Simulation summary

We ran r2SCAN meta-GGA on Ba2AgAu3Zn4 (space group P-4m2, No. 115) and found that its Fermi-level density of states g(E_F) in the presence of SOC is 0.41 per eV per atom.
We ran r2SCAN meta-GGA on Ca6AuN3 (space group P21/m, No. 11) and found that its Fermi-level density of states g(E_F) in the presence of SOC is 0.31 per eV per atom.
When HfFeC (space group P-62m) is calculated with r2SCAN meta-GGA, the Fermi-level density of states g(E_F) in the presence of SOC is 0.30 per eV per atom and the cohesive energy per atom with spin-orbit coupling (SOC) is 6.36 eV atom⁻¹.
We ran r2SCAN meta-GGA on Mg2Pt3Sb (space group R-3m) and found that its Fermi-level density of states g(E_F) in the presence of SOC is 0.40 per eV per atom.
We ran r2SCAN meta-GGA on Hf4Co3Rh (space group R-3m, No. 166) and found that its Fermi-level density of states g(E_F) in the presence of SOC is 0.37 per eV per atom and its cohesive energy per atom with spin-orbit coupling (SOC) is 5.94 eV atom⁻¹.
When Sr5Ir2Ga5 (space group C2/m, No. 12) is calculated with r2SCAN meta-GGA, the Fermi-level density of states g(E_F) in the presence of SOC is 0.69 per eV per atom.
We ran r2SCAN meta-GGA on Sc2NiAu3 (space group P4mm, No. 99) and found that its Fermi-level density of states g(E_F) in the presence of SOC is 0.48 per eV per atom.
When MnFeSn4 (space group I422) is calculated with r2SCAN meta-GGA, the Fermi-level density of states g(E_F) in the presence of SOC is 0.46 per eV per atom.
We ran r2SCAN meta-GGA on HfTi2Ni3PdAs4 (space group Pm, No. 6) and found that its Fermi-level density of states g(E_F) in the presence of SOC is 0.18 per eV per atom.
We ran r2SCAN meta-GGA on NaPu3S4 (space group Cmmm) and found that its Fermi-level density of states g(E_F) in the presence of SOC is 0.73 per eV per atom.
When KPb2IrO6 (space group Pnnm, No. 58) is calculated with r2SCAN meta-GGA, the Fermi-level density of states g(E_F) in the presence of SOC is 0.22 per eV per atom.
We ran r2SCAN meta-GGA on LaYAu (space group Amm2, No. 38) and found that its Fermi-level density of states g(E_F) in the presence of SOC is 0.78 per eV per atom.
When LaMgAu2Ga2 (space group P-3m1, No. 164) is calculated with r2SCAN meta-GGA, the Fermi-level density of states g(E_F) in the presence of SOC is 0.46 per eV per atom.
We ran r2SCAN meta-GGA on HfCr2Ga4 (space group I4/mmm, No. 139) and found that its Fermi-level density of states g(E_F) in the presence of SOC is 0.24 per eV per atom.
When V6RuIr5 (space group Cmmm, No. 65) is calculated with r2SCAN meta-GGA, the Fermi-level density of states g(E_F) in the presence of SOC is 0.98 per eV per atom and the cohesive energy per atom with spin-orbit coupling (SOC) is 5.98 eV atom⁻¹.
When La3Y2Au3 (space group Immm, No. 71) is calculated with r2SCAN meta-GGA, the Fermi-level density of states g(E_F) in the presence of SOC is 0.86 per eV per atom.